Compound  System  Theory  Remark  Result
AlMe2(OiPr) adsorbed on bare GaN(10-10)  coverage 1.01 per nm², intact  r2SCAN+rVV10  at best metastable, as a reacted form is lower in r2SCAN+rVV10  distortion energy of the surface on adsorption 0.47 eV; adsorbate preparation energy 1.20 eV; interaction energy of the deformed adsorbate and surface -5.18 eV; nonlocal dispersion contribution to the adsorption energy -0.58 eV
protolysis transition state (Rh(CH2CHCH2)(CO)2 + CH3C(O)OH → Rh(CH3C(O)O)(CO)2 + CH3CHCH2, gas phase)  singlet PES  ωB97X-D3(BJ)  -  length of the breaking Rh–C bond 2.17 Å; breaking-bond Rh-C MBO 0.84; length of the breaking H–O bond 1.21 Å; breaking-bond H-O MBO 0.46; Rh-O distance (forming bond) 2.11 Å; Mayer bond order of the developing rhodium–oxygen bond 0.36
4H-SiC  F(C)-Ge(Si) complex, 4H polytype, charge 0, spin 1/2, on the hexagonal site of Si and the quasi-cubic site of C, about C1 symmetry, nucleus: F with 1 Si at 1.65 Å, part of the defect, 2.27 Å from the atom with the most spin  r2SCAN on HSE06 geometries  -  N↑ − N↓ in the atom's Voronoi cell 0.016 electrons
m-ZrO2  C(O)-Nb(Zr) complex, charge -2, spin 1/2, on the O site with 4 Zr at a mean 2.21 Å, about C1 symmetry, nucleus: Zr with 6 O at 2.08 to 2.30 Å and 1 C at 2.15 Å, 3.3 Å from the atom with the most spin  HSE06  -  N↑ − N↓ in the atom's Voronoi cell 0.000 electrons; local s-channel spin population (PAW-sphere projection) -0.001 electrons
OH-terminated a-SiO2, reconstructed, then dosed with HF at 0.7 nm⁻²  recoil ejection of Si(OH)2 from the surface, E_recoil = 16.64 eV applied to Si(OH)2 as a whole along the outward surface normal, 2 Si-O surface bonds, Si 2.52 Å below the topmost atom, 1.45 nm² cell, 0 K, single trajectory, desorbing fragment = kicked atoms and any ligands dragged along, minus those lost  r2SCAN molecular dynamics  a learned potential made the glass  normal kinetic energy of the departing fragment at 82.78 fs 1.76 eV; normal kinetic energy of the departing fragment at 103.35 fs 1.63 eV; normal kinetic energy of the departing fragment at 130.93 fs 1.06 eV; normal kinetic energy of the departing fragment at 162.43 fs 0.48 eV
third intermediate in the aqueous cleavage of the Si-O bond of Si(OSiH3)3-OH (a cluster model of SiO2) by water (helped by ethylenediamine)  3 further explicit waters, etchant at 1 mol/L, associative path; at this point: adduct  B3LYP-D4/C-PCM  -  Si–O distance to the leaving group 1.890 Å
gaseous PtF(acac)  name: (acetylacetonato)fluoroplatinum  binary-encounter-Bethe (BEB) theory on G0W0 levels//ωB97X-D3(BJ)  not checked against measurements  total ionisation cross section σ_ion for 10 eV electrons 0.302 Å²; total ionisation cross section σ_ion for 12 eV electrons 1.30 Å²; total ionisation cross section σ_ion for 15 eV electrons 3.38 Å²; total ionisation cross section σ_ion for 20 eV electrons 8.13 Å²; total ionisation cross section σ_ion for 30 eV electrons 15.3 Å²; total ionisation cross section σ_ion for 50 eV electrons 21.6 Å²
CH3NH2 adspecies on the Si termination of Mo5Si3(110)  -  detailed balance with unit sticking on r2SCAN+rVV10//rev-vdW-DF2  the same calculation in rev-vdW-DF2 missed its lab check on binding energies  base-10 logarithm of the desorption rate constant in s⁻¹ at 200 °C 5.2; base-10 logarithm of the desorption rate constant in s⁻¹ at 300 °C 7.1; base-10 logarithm of the desorption rate constant in s⁻¹ at 400 °C 8.5